Simulation summary

bare TiN(100) slab, reaction Mo(CO)6 → Mo(CO)5* + CO* at a full inhibitor layer of trimethoxy(propyl)silane (bound by Si(nPr)(OMe)3 → SiC5H13O2* + CH3O*; 1.7 per nm²), cell footprint 1.78 nm² by r2SCAN+rVV10 (remark: an unconfirmed saddle) → Bader partial charge on the reacting Ti atom in the transition-state structure 1.84 e, Bader partial charge on the reacting Mo atom in the transition-state structure 1.45 e, Bader partial charge on the reacting C atom in the transition-state structure 0.80 e